Formula & Space group & Case & Functional & Remark & Bulk modulus [GPa] & measured \\
\hline
Pt5AlGe & P4/mmm & on the lattice of Pt5InGe & r2SCAN & - & 168 & - \\
In₂PdRh & Fm3̄m & - & PBEsol & - & 156 & - \\
Zn₂LaSrSi₂ & C2/c & - & PET-OMat-S (machine-learned potential) & - & 62 & - \\
Zr7AlN2 & Fm-3m & - & PBEsol & - & 149 & - \\
Co3Ni3Al5Ge & Cmm2 & - & MACE-MPA-0 (machine-learned potential) & - & 178 & - \\
L12 Al₃Pu & - & - & PBEsol & not the ground state & 85 & - \\
GaCo₂Ge & Fm3̄m & fixed Co₂AlGe cell & BEEF-vdW & - & 186 & - \\
TiCrSiC₃ & P3m1 & fixed WTiSiC₃ cell & PBEsol & - & 144 & - \\
SnAg₄Ba & F4̄3m & - & PBEsol & - & 72 & - \\
YScMg6 & P4/mmm & - & PET-MAD-S 1.6 (machine-learned potential) & - & 41 & - \\
In₄Pt & Im3̄m & - & PBEsol & - & 70 & - \\
CO₂ & P4₂/mnm & at 4 GPa & HSE06+D3 & - & 29 & CO2 (I, Pa-3) at ambient pressure: bulk modulus = 6.1 GPa \\
V4WC4O & R-3m & - & r2SCAN & - & 302 & - \\
ZrCoGa2 & Cmcm & - & r2SCAN & - & 149 & - \\
CuHfNS & R-3m & - & PET-OMat-S (machine-learned potential) & - & 140 & - \\
Ni₈Si & I4/mmm & - & MACE-MPA-0 (machine-learned potential) & - & 208 & - \\
CuMg₃N & Pm3̄m & - & r2SCAN & - & 83 & - \\
MgCaLi₂Cl₆ & R3 & - & PBEsol & - & 33 & - \\
HgSn₂PbTe₄ & Cmmm & - & PET-MAD-S 1.6 (machine-learned potential) & - & 41 & - \\
RuCr₃ & Pm3̄n & fixed Cr₃Co cell & r2SCAN & - & 397 & - \\
Cr₃N₂ & R3̄c & - & PBEsol & - & 332 & - \\
CuMgCl₃ & R3̄ & - & PET-OMAD-S (machine-learned potential) & - & 16 & - \\
PtCoCaSi₂ & I4̄m2 & - & r2SCAN & - & 118 & - \\
Ga₃Co₂Mn & P4/mmm & - & PBEsol & - & 176 & - \\
VMo₃ & Cmcm & - & PET-OMat-S (machine-learned potential) & - & 235 & - \\
CoCu & Pmma & - & PBEsol & - & 196 & - \\
HgCa₃O & Pm3̄m & - & PET-OMat-S (machine-learned potential) & - & 49 & - \\
InNbF₃ & Pm3̄m & - & MACE-MPA-0 (machine-learned potential) & - & 57 & - \\
Sc2SbSe & R-3m & - & MACE-MPA-0 (machine-learned potential) & - & 65 & - \\
Rh₂Fe₃ & P4/mmm & - & PBEsol & - & 217 & - \\
WHfO₅ & C2/m & Cm site ordering, fraction of unlike pairs = 86% & SevenNet-0 (machine-learned potential) & - & 188 & - \\
MoLi₂Se₄ & Fd3̄m & - & PET-OMAD-S (machine-learned potential) & - & 36 & - \\